compound	theory	remark	log₁₀ of the forward rate constant kf (s⁻¹) at 200 °C	log₁₀ of the forward rate constant kf (s⁻¹) at 300 °C	log₁₀ of the forward rate constant kf (s⁻¹) at 400 °C	log10 of the reverse rate constant in s⁻¹ at 300 °C, per site at unit coverages
the reaction CHC(C)O* → CCO* + CH* on Ir(100)	harmonic transition-state theory on rev-vdW-DF2	this method missed its lab check on barriers	5.9	7.3	8.3	-3.2
NH2N(ads) → NH2(ads) + N(ads) on the Rh(100) surface	harmonic transition-state theory on RPBE//rev-vdW-DF2	-	5.5	6.7	7.5	-4.3